DFT results

With r2SCAN meta-GGA, we obtain for an O atom (bonded to 2 In and 1 Ga; 2.46 Å from the defect) at an O vacancy holding one H (charge -1; as H on metal; the missing O was bonded to 3 In and 1 Ga; nearest metals Ga at 2.0 Å, In at 2.3 Å, In at 2.3 Å, In at 2.4 Å and Ga at 2.8 Å) in amorphous In-Ga-Zn oxide (In:Ga:Zn = 2:3:1) (remark: not checked against measurements; a learned potential made the glass; it may ionize in a larger cell; metals trap two of the electrons, and in HSE06 such forms are almost never as stable as charge +1; includes a lasting rearrangement of the glass; without the cell's charged background, about 0.2 eV higher per unit of positive charge; with the core hole its sign may differ) an initial-state O 1s core-level binding energy shift relative to the O average in the defect-free film of -0.45 eV and an initial-state O 1s core-level binding energy shift relative to the same atom in the defect-free structure of -0.31 eV.